| compound | symmetry | theory | result |
|---|---|---|---|
| Mn3Sb4(N2H4)2(OH)2S8 | P-1 | r²SCAN+rVV10 | electron occupation of the 3d subshell per manganese atom 5.2; centre of gravity of the occupied Mn 3d states with respect to the top of the valence band -2.36 eV; electron occupation of the 5s subshell per antimony atom 1.8; centre of gravity of the occupied Sb 5s states with respect to the top of the valence band -8.79 eV; electron occupation of the 5p subshell per antimony atom 2.1; centre of gravity of the occupied Sb 5p states with respect to the top of the valence band -3.76 eV |
| tetragonal RuMo2Nb3 | P4/mmm, No. 123 | r2SCAN meta-GGA | electron occupation of the 4d subshell per niobium atom 4.1; band center ε_4d − EF of occupied Nb states -2.54 eV; electron occupation of the 4d subshell per molybdenum atom 5.3; band center ε_4d − EF of occupied Mo states -2.17 eV; electron occupation of the 4d subshell per ruthenium atom 7.3; band center ε_4d − EF of occupied Ru states -3.05 eV |
| Cs2H2P2O7 | C2/c | r2SCAN meta-GGA | electron occupation of the 2p subshell per oxygen atom 5.0; centre of gravity of the occupied O 2p states with respect to the top of the valence band -2.55 eV |
| triclinic Fe2TiV3P6O24 | P1, No. 1 | r²SCAN+U | electron occupation of the 3d subshell per iron atom 6.1; centre of gravity of the occupied Fe 3d states with respect to the top of the valence band -4.12 eV; electron occupation of the 3d subshell per titanium atom 1.9; centre of gravity of the occupied Ti 3d states with respect to the top of the valence band -5.89 eV; electron occupation of the 3d subshell per vanadium atom 3.0; centre of gravity of the occupied V 3d states with respect to the top of the valence band -3.18 eV |
| hexagonal Ga3Ti4 | P6_3/m, No. 176 | r2SCAN meta-GGA | electron occupation of the 3d subshell per titanium atom 3.0; band center ε_3d − EF of occupied Ti states -1.44 eV; electron occupation of the 4s subshell per gallium atom 1.1; band center ε_4s − EF of occupied Ga states -6.88 eV; electron occupation of the 4p subshell per gallium atom 2.4; band center ε_4p − EF of occupied Ga states -3.13 eV |
| C20H16N4O16Pr2 | P-1 | r²SCAN+rVV10 | electron occupation of the 2p subshell per nitrogen atom 3.7; centre of gravity of the occupied N 2p states with respect to the top of the valence band -4.86 eV; electron occupation of the 1s subshell per hydrogen atom 0.5; centre of gravity of the occupied H 1s states with respect to the top of the valence band -6.53 eV; electron occupation of the 5d subshell per praseodymium atom 1.2; centre of gravity of the occupied Pr 5d states with respect to the top of the valence band -3.88 eV |
| tetragonal Pd4MgSr2Si3 | P-4m2, No. 115 | r2SCAN meta-GGA | electron occupation of the 4d subshell per palladium atom 9.4; band center ε_4d − EF of occupied Pd states -3.69 eV; electron occupation of the 3p subshell per silicon atom 3.2; band center ε_3p − EF of occupied Si states -2.99 eV |
| monoclinic CuCo2La3 | P2_1/c, No. 14 | r2SCAN meta-GGA | electron occupation of the 5d subshell per lanthanum atom 2.4; band center ε_5d − EF of occupied La states -1.92 eV; electron occupation of the 4f subshell per lanthanum atom 0.2; band center ε_4f − EF of occupied La states -1.44 eV; electron occupation of the 3d subshell per cobalt atom 7.9; band center ε_3d − EF of occupied Co states -1.58 eV |
| hexagonal In3CuPd2La3 | P-62m, No. 189 | r2SCAN meta-GGA | electron occupation of the 3d subshell per copper atom 9.7; band center ε_3d − EF of occupied Cu states -3.09 eV; electron occupation of the 5s subshell per indium atom 1.2; band center ε_5s − EF of occupied In states -5.45 eV; electron occupation of the 5p subshell per indium atom 2.2; band center ε_5p − EF of occupied In states -2.07 eV |
| tetragonal Zn3MgSr2Ge4 | P-4m2, No. 115 | r2SCAN meta-GGA | electron occupation of the 3d subshell per zinc atom 10; band center ε_3d − EF of occupied Zn states -7.66 eV; electron occupation of the 4s subshell per germanium atom 1.7; band center ε_4s − EF of occupied Ge states -8.43 eV; electron occupation of the 4p subshell per germanium atom 3.8; band center ε_4p − EF of occupied Ge states -2.60 eV |
| tetragonal AlFeCa2AsO3 | P4/nmm, No. 129 | r2SCAN meta-GGA | electron occupation of the 4p subshell per arsenic atom 4.3; band center ε_4p − EF of occupied As states -3.63 eV; electron occupation of the 2p subshell per oxygen atom 5.3; band center ε_2p − EF of occupied O states -4.77 eV |
| monoclinic TlK3Rb2F6 | C2/m, No. 12 | r2SCAN meta-GGA | electron occupation of the 4p subshell per rubidium atom 5.9; centre of gravity of the occupied Rb 4p states with respect to the top of the valence band -8.64 eV; electron occupation of the 3p subshell per potassium atom 6.0; centre of gravity of the occupied K 3p states with respect to the top of the valence band -11.11 eV; electron occupation of the 6s subshell per thallium atom 1.8; centre of gravity of the occupied Tl 6s states with respect to the top of the valence band -2.61 eV |
| tetragonal Co8BaP4 | I4/m, No. 87 | r2SCAN meta-GGA | electron occupation of the 5p subshell per barium atom 6.0; band center ε_5p − EF of occupied Ba states -13.35 eV; electron occupation of the 3d subshell per cobalt atom 7.9; band center ε_3d − EF of occupied Co states -2.11 eV; electron occupation of the 3p subshell per phosphorus atom 3.9; band center ε_3p − EF of occupied P states -4.96 eV |
| TiVS3 | P21/m | r2SCAN meta-GGA | electron occupation of the 3d subshell per titanium atom 2.8; band center ε_3d − EF of occupied Ti states -3.11 eV; electron occupation of the 3d subshell per vanadium atom 3.7; band center ε_3d − EF of occupied V states -2.39 eV; electron occupation of the 3p subshell per sulfur atom 4.6; band center ε_3p − EF of occupied S states -4.01 eV |
| cubic SiF4 (silicon tetrafluoride) | I-43m, No. 217 | r²SCAN+rVV10 | electron occupation of the 3p subshell per silicon atom 0.7; centre of gravity of the occupied Si 3p states with respect to the top of the valence band -2.90 eV; electron occupation of the 2p subshell per fluorine atom 5.6; centre of gravity of the occupied F 2p states with respect to the top of the valence band -1.63 eV |
| tetragonal Pt8Y | I4/mmm, No. 139 | r2SCAN meta-GGA | electron occupation of the 4d subshell per yttrium atom 2.2; band center ε_4d − EF of occupied Y states -3.45 eV; electron occupation of the 5d subshell per platinum atom 9.0; band center ε_5d − EF of occupied Pt states -3.15 eV |
| MnPd6Au12 | R-3 | r2SCAN meta-GGA | electron occupation of the 3d subshell per manganese atom 5.4; band center ε_3d − EF of occupied Mn states -3.18 eV; electron occupation of the 4d subshell per palladium atom 9.4; band center ε_4d − EF of occupied Pd states -2.34 eV; electron occupation of the 5d subshell per gold atom 9.8; band center ε_5d − EF of occupied Au states -3.98 eV |
| tetragonal IrLaAsF | P4/nmm, No. 129 | r2SCAN meta-GGA | electron occupation of the 4s subshell per arsenic atom 1.5; band center ε_4s − EF of occupied As states -12.41 eV; electron occupation of the 4p subshell per arsenic atom 3.4; band center ε_4p − EF of occupied As states -4.77 eV; electron occupation of the 2p subshell per fluorine atom 5.5; band center ε_2p − EF of occupied F states -7.39 eV |
| orthorhombic ZnPt2Hf | Pmmn, No. 59 | r2SCAN meta-GGA | electron occupation of the 5d subshell per hafnium atom 3.2; band center ε_5d − EF of occupied Hf states -3.49 eV; electron occupation of the 5d subshell per platinum atom 9.0; band center ε_5d − EF of occupied Pt states -3.98 eV; electron occupation of the 3d subshell per zinc atom 9.9; band center ε_3d − EF of occupied Zn states -7.79 eV |
| orthorhombic Rh3Pr2Ge5 | Ibam, No. 72 | r2SCAN meta-GGA | electron occupation of the 4p subshell per germanium atom 2.7; band center ε_4p − EF of occupied Ge states -3.41 eV |
| monoclinic V2Zn3TeO10 | P2_1/c, No. 14 | r2SCAN meta-GGA | electron occupation of the 5p subshell per tellurium atom 1.8; centre of gravity of the occupied Te 5p states with respect to the top of the valence band -4.17 eV; electron occupation of the 2p subshell per oxygen atom 5.0; centre of gravity of the occupied O 2p states with respect to the top of the valence band -2.50 eV |
| monoclinic SnBiO2F | P2_1/m, No. 11 | r2SCAN meta-GGA | electron occupation of the 6s subshell per bismuth atom 1.8; centre of gravity of the occupied Bi 6s states with respect to the top of the valence band -9.52 eV; electron occupation of the 6p subshell per bismuth atom 1.3; centre of gravity of the occupied Bi 6p states with respect to the top of the valence band -4.89 eV; electron occupation of the 5s subshell per tin atom 1.5; centre of gravity of the occupied Sn 5s states with respect to the top of the valence band -4.54 eV |
| MgAl2O4 | P3m1 | r2SCAN meta-GGA | electron occupation of the 3p subshell per aluminum atom 0.7; centre of gravity of the occupied Al 3p states with respect to the top of the valence band -3.56 eV; electron occupation of the 2p subshell per oxygen atom 5.3; centre of gravity of the occupied O 2p states with respect to the top of the valence band -2.42 eV |
| rhombohedral Ga4Pd3Ir | R3, No. 146 | r2SCAN meta-GGA | electron occupation of the 5d subshell per iridium atom 8.1; band center ε_5d − EF of occupied Ir states -2.84 eV; electron occupation of the 4d subshell per palladium atom 9.3; band center ε_4d − EF of occupied Pd states -3.49 eV; electron occupation of the 4s subshell per gallium atom 1.1; band center ε_4s − EF of occupied Ga states -7.05 eV |